r²SCAN run on Y4PtInGe4 (space group C2/m) finished: computed E_g^SOC = 0.00 eV
HSE run on Ba4MnSn3O12 (space group Im-3m) finished: computed E_g^SOC = 2.65 eV
r2SCAN+rVV10 run on InSbTe2 (space group P21/m) finished: computed E_g^SOC = 0.00 eV
r²SCAN run on BaHgSn (space group P63/mmc) finished: computed E_g^SOC = 0.00 eV